DFT results

RPA@r2SCAN gives La2MnCoSi6 [Amm2, orthorhombic] a ΔE_mix vs. I4mm LaMnSi3 and I4mm LaCoSi3 of -9.413 meV atom⁻¹.